Compound	Symmetry	Method	Remark	Formation energy from the elements [eV per atom]	lab value
beta-CsSiH3	-	WC	-	-0.25	-
FePb2	Fmmm	DFT (r2SCAN)	-	0.30	-
Rh4SbAs3Se4	R3	r²SCAN+SOC	-	-0.64	-
B6P	R-3m	PET-OMAD-S (machine-learned potential)	-	-0.28	formation enthalpy -129.7 kJ/mol (298 K, from white phosphorus; uncertainty up to 25 kcal/mol; assumed Debye temperature used, vapour equilibrium)
VP4	C2/c	hybrid DFT (HSE06)	-	-0.42	-
Nb4AsP3	Pmm2	hybrid DFT (HSE06)	-	-1.10	-
BiSeO	I4/mmm	r²SCAN+D4	-	-0.87	-
CaBe5As4	P-3m1	DFT (r2SCAN)	-	-0.37	-
MgRhSb	F-43m	DFT (r2SCAN)	-	-0.57	-
MgZn3Ge4As8	P1	DFT-LDA	doubtful: it includes the strain energy of another functional's geometry	-0.13	-
Hf2ZrAl6	P6/mmm	hybrid DFT (HSE06)	doubtful: it includes the strain energy of another functional's geometry	-0.41	-
PbZn4SSe4	R3m	hybrid DFT (HSE06)	-	-0.75	-
CsAlBiH	P3m1	r²SCAN+D3(BJ)-ATM	-	-0.38	-
MgZn3O4	Cmmm	DFT (PBEsol)	-	-1.74	-
BaAgF6	R-3m	SOGGA	-	-2.03	-
CaY2Pt2Au	I4mm	DFT-LDA	-	-1.05	-
SrSb	P63/mmc	PET-MAD-S 1.6 (machine-learned potential)	-	-1.15	-
Ta2Te3Se	P-3m1	rVV10	-	-0.35	-
MgZn5Se6	Cm	DFT (PBEsol)	-	-0.75	-
AgHg2GaSe3S	Cm	PET-OMat-S+D3(BJ) (machine-learned potential)	-	-0.30	-
ZrCrN	P4/nmm	DFT (PBEsol)	-	-1.19	-
NaSr2InBr6	R3	DFT (PBEsol)	-	-1.81	-
Zr6Ga2Al	P-62m	DFT-LDA	-	-0.40	-
MgCd2Hg2S5	Imm2	DFT (r2SCAN)	-	-0.75	-
Ge3Sn	P-4m2	hybrid DFT (HSE06)	doubtful: it includes the strain energy of another functional's geometry	0.05	-
CaNb2O6	C2/m	r²SCAN+D3(BJ)-ATM	doubtful: it includes the strain energy of another functional's geometry	-3.12	CaNb2O6 (Pbcn): formation enthalpy -2675.2 kJ/mol (298 K)
Au3In4	Cmmm	OFR2	doubtful: it includes the strain energy of another functional's geometry	-0.19	-
In4N2PBi	P3m1	DFT (PBEsol)	-	0.14	-
WPt2S2Se4	P3m1	DFT-LDA	doubtful: it relaxed to a cell whose proportions differ from the given one's by over 8%	-0.39	-
W2MoNi	P4/mmm	DFT (PBEsol)	-	0.14	-
Cu2InAlSe3S	P1	rSCAN	doubtful: it includes the strain energy of another functional's geometry	-0.69	-
Y3Fe2In	P4/mmm	PET-OMat-S (machine-learned potential)	-	-0.06	-